tetragonal Ta$_2$HfO$_6$ in P4$_2$/mnm | r2SCAN | computed smallest direct gap: 0.25 eV
tetragonal Be$_2$TiSi$_2$ in I4/mmm | PBEsol | crystallographic density D$_x$: 3.27 g cm⁻³ | decomposition energy ΔE$_d$ (compound minus competing phases): 319 meV/atom | density of states at the Fermi energy: 0.45 per eV per atom